compound & symmetry & case & method & result & measured \\
\hline
TiV2C2 & Immm & - & r2SCAN+DMFT at 600 K with a fixed double counting & magnetic ions' share of the states at the poorer edge of the gap by DMFT, taken as 0 if there is no gap or a wide band sets it 0.00 % & - \\
TlSe-type thallium indium ditelluride & - & - & HSE06+D3 & theoretical band gap 0.63 eV & band gap 0.86 eV (indirect) \\
BaSrCaMoO6 & F-43m & - & r²SCAN & theoretical band gap 2.47 eV & - \\
LiSiBO4 & I-4 & - & r²SCAN & density 2.77 g/cm³; energy above competing phases -8 meV/atom; cohesive energy 6.17 eV/atom & - \\
Fe3NiSi & R3m & double counting: fixed, bands: r2scan, kelvin: 600 & r2SCAN+DMFT at 600 K with a fixed double counting & magnetic ions' share of the states at the poorer edge of the gap by DMFT, taken as 0 if there is no gap or a wide band sets it 0.00 %; mean lasting moment of the Fe atoms by DMFT 1.58 μB & - \\
Sr2La2CoW2O12 & R-3m & - & G0W0 from HSE06 & least direct gap within one spin by G0W0 from HSE06 3.24 eV; splitting of the conduction edge between the spins by G0W0 from HSE06 0.19 eV; band gap by G0W0 from HSE06 3.02 eV; splitting of the valence edge between the spins by G0W0 from HSE06 0.99 eV & - \\
SrMg2Bi2 & P-3m1 & (10-12) slab & r²SCAN & surface energy 0.56 J/m² & - \\
Li4Sn3O8 & R-3m & - & r²SCAN & theoretical band gap 2.81 eV & - \\